{"compound": "As2 Mg1 Zr1", "space_group": "R3̄m, #166", "method": "DFT (r2SCAN)", "formation energy [eV per atom]": -0.98}
{"compound": "Ge3 Zr2", "space_group": "Pmmn, #59", "method": "DFT (r2SCAN)", "volume [Å³ per atom]": 18.6}
{"compound": "In", "space_group": "P-3m1", "method": "r²SCAN+rVV10", "formation energy [eV per atom]": 0.04}
{"compound": "Ca1 Hf2 O6 Zn1", "space_group": "R3̄, #148", "system": "(0001) facet", "method": "the study of adsorption in HSE06 (starting from r²SCAN's structures)", "adsorption energy of F by HSE06 [eV]": 2.58}
{"compound": "Li2 O2 Pb1", "space_group": "C2/c, #15", "method": "hybrid DFT (HSE06)", "calculated band gap [eV]": 3.14}
{"compound": "Bi3 Ca2 F20 K3 Sr2", "space_group": "Cmmm, #65", "method": "DFT (r2SCAN)", "energy above competing phases [meV/atom]": 25}
{"compound": "Cr3 O6 Sb1", "space_group": "P2/c, #13", "method": "r²SCAN+U", "density [g/cm³]": 5.43, "energy above competing phases [meV/atom]": 27}
{"compound": "CaVO(PO4)", "space_group": "C2/c", "method": "r²SCAN+U", "density [g/cm³]": 3.66, "energy above competing phases [meV/atom]": 13}